According to PBEsol (partly with r2SCAN force constants) + T-matrix and Boltzmann transport, Ni on In's site in zinc-blende InP (F-43m) (charge -1, 2 unpaired electrons, no free-carrier scattering, 1e20 defects/cm³) (remark: the same calculation in r2SCAN missed its lab check on dopants that give free carriers; the defect's scattering is probably a little low; leaves out scattering by the defect's spin or reorientation; from a small supercell, whose images affect the defect strongly; sensitive to a small gap between the defect's levels) has a κL reduction at 300 K of 76 % and an extra thermal resistivity at T = 300 K of 61 m K/kW. According to HSE06 (partly with r2SCAN force constants) + T-matrix and Boltzmann transport, Hf_B in cubic BAs (charge -1, Hf relaxed off the site, like an interstitial beside a vacancy, no free-carrier scattering, 1e20 defects/cm³) (remark: the same calculation in r2SCAN missed its lab check on dopants that give free carriers; may not be converged in the phonon mesh; rough, as its electronic state depends on the k-points; rough, as a distortion around the defect is nearly unstable) has a κL reduction at 300 K of 97 % and an extra thermal resistivity at T = 300 K of 19 m K/kW. At the r2SCAN + T-matrix and Boltzmann transport level, K_In in zinc indium gallium oxide ZnInGaO4 (R3m, No. 160) (ordered model, charge -2, no free-carrier scattering, 1e20 defects/cm³, averaged over directions) (remark: this method missed its lab check on dopants that give free carriers; the defect's scattering is probably a little low; the real, disordered material conducts heat much less well; probably a little high, from the phonon mesh) shows a κL reduction at 300 K of 13 % and an extra thermal resistivity at T = 300 K of 6.4 m K/kW. According to r2SCAN + T-matrix and Boltzmann transport, Br_O in monoclinic Ga2O3 (threefold (two octahedral Ga neighbors) O site, charge +1, no free-carrier scattering, 1e20 defects/cm³, averaged over directions) (remark: this method missed its lab check on dopants that give free carriers; the defect's scattering is probably a little low; probably a little high, from the phonon mesh) has a κL reduction at 300 K of 19 % and an extra thermal resistivity at T = 300 K of 12 m K/kW. At the HSE06 (partly with r2SCAN force constants) + T-matrix and Boltzmann transport level, Co_i in diamond cubic Si (charge +1, 2 unpaired electrons, no free-carrier scattering, 1e20 defects/cm³) (remark: the same calculation in r2SCAN missed its lab check on dopants that give free carriers; leaves out scattering by the defect's spin or reorientation) shows a κL reduction at 300 K of 46 % and an extra thermal resistivity at T = 300 K of 4.8 m K/kW. According to r2SCAN + T-matrix and Boltzmann transport, Mn_i in 3C-SiC (F-43m, No. 216) (charge +2, 5 unpaired electrons, no free-carrier scattering, 1e20 defects/cm³) (remark: this method missed its lab check on dopants that give free carriers; the defect's scattering is probably a little low; leaves out scattering by the defect's spin or reorientation; may not be converged in the phonon mesh) has a κL reduction at 300 K of 56 % and an extra thermal resistivity at T = 300 K of 2.5 m K/kW. According to PBEsol (partly with r2SCAN force constants) + T-matrix and Boltzmann transport, Pt_Al in wurtzite AlN (P6_3mc, No. 186) (charge +1, 2 unpaired electrons, no free-carrier scattering, 1e20 defects/cm³, averaged over directions) (remark: the same calculation in r2SCAN missed its lab check on dopants that give free carriers; the defect's scattering is probably a little low; leaves out scattering by the defect's spin or reorientation) has a κL reduction at 300 K of 69 % and an extra thermal resistivity at T = 300 K of 7.2 m K/kW. At the HSE06 (partly with r2SCAN force constants) + T-matrix and Boltzmann transport level, Nb_In in zinc-blende InAs (F-43m, No. 216) (charge +1, 1 unpaired electron, no free-carrier scattering, 1e20 defects/cm³) (remark: the same calculation in r2SCAN missed its lab check on dopants that give free carriers; the defect's scattering is probably a little low; leaves out scattering by the defect's spin or reorientation; from a small supercell, whose images affect the defect strongly) shows a κL reduction at 300 K of 38 % and an extra thermal resistivity at T = 300 K of 23 m K/kW. According to PBEsol (partly with r2SCAN force constants) + T-matrix and Boltzmann transport, Li_Ga in α-GaN (neutral, 2 unpaired electrons, 1e20 defects/cm³, averaged over directions) (remark: the same calculation in r2SCAN missed its lab check; leaves out scattering by the defect's spin or reorientation; the change in the bonds probably reaches beyond the atoms calculated; from a small supercell, whose images affect the defect strongly; sensitive to a small gap between the defect's levels) has a κL reduction at 300 K of 59 % and an extra thermal resistivity at T = 300 K of 6.4 m K/kW. At the r2SCAN + T-matrix and Boltzmann transport level, W_Ge in rutile GeO2 (P4_2/mnm, No. 136) (charge +2, no free-carrier scattering, 1e20 defects/cm³, averaged over directions) (remark: this method missed its lab check on dopants that give free carriers; the defect's scattering is probably a little low) shows a κL reduction at 300 K of 33 % and an extra thermal resistivity at T = 300 K of 9.3 m K/kW. At the r2SCAN + T-matrix and Boltzmann transport level, Cu_Ga in zinc-blende GaSb (charge -2, no free-carrier scattering, 1e20 defects/cm³) (remark: this method missed its lab check on dopants that give free carriers; the defect's scattering is probably a little low) shows a κL reduction at 300 K of 17 % and an extra thermal resistivity at T = 300 K of 5.6 m K/kW. At the HSE06 (partly with r2SCAN force constants) + T-matrix and Boltzmann transport level, S_Ge in diamond-cubic Ge (Fd-3m, No. 227) (charge +2, no free-carrier scattering, 1e20 defects/cm³) (remark: the same calculation in r2SCAN missed its lab check on dopants that give free carriers; from a small supercell, whose images affect the defect strongly) shows a κL reduction at 300 K of 24 % and an extra thermal resistivity at T = 300 K of 4.7 m K/kW.